Formula; Symmetry; Case; Method; Remark; Enthalpy of formation [eV per atom]; observed
orthorhombic nickel germanide; Pnma, orthorhombic; -; DFT (PBE); doubtful: it includes the strain energy of another functional's geometry; -0.3; -
SnMgO2; Amm2, orthorhombic; -; DFT-LDA; doubtful: it includes the strain energy of another functional's geometry; -1.9; -
Ni2SmSi; Pnma, orthorhombic; -; DFT (PBE); -; -0.7; -
Cu6SnPb; Pmm2; -; PET-MAD-S 1.6 (machine-learned potential); -; 0.1; -
Sc2InAl2N5; Immm; -; DFT (PBEsol); -; -1.2; -
ordered W0.25Mo0.75S2; Imm2, orthorhombic; -; rev-vdW-DF2; -; -1.0; -
BaGeH4; P4/nmm, tetragonal; -; DFT-LDA; doubtful: it includes the strain energy of another functional's geometry; -0.2; -
ordered InAs0.5Sb0.5; P4mm, tetragonal; started as P4mm; TPSS; doubtful: it includes the strain energy of another functional's geometry; 0.0; -
MgAl2O4; Imma; -; PBE+D3(BJ); doubtful: it includes the strain energy of another functional's geometry; -3.0; MgAl2O4 (Fd-3m): formation enthalpy -2299.1 kJ/mol (298.15 K, oxide melt solution calorimetry)
Ta3Mo3Al2C4; P3m1; -; PET-OMat-S (machine-learned potential); -; -0.4; -
HfZrTaN3; P3m1; -; AM05; doubtful: it includes the strain energy of another functional's geometry; -1.8; -
WHfSSe3; P3m1; -; PBE+D3(BJ); -; -0.9; -
TaNbCN; Amm2; started as Pm; r2SCAN meta-GGA; doubtful: it includes the strain energy of another functional's geometry; -0.9; -
Cr2TaNbN2; P4mm, tetragonal; -; r2SCAN meta-GGA; doubtful: it includes the strain energy of another functional's geometry; -0.8; -
Al3As2Sb; Cm; -; SevenNet-l3i5 (machine-learned potential); -; -0.4; -
Al2Ta3Hf3C4; P3m1, trigonal; -; r2SCAN meta-GGA; -; -0.8; -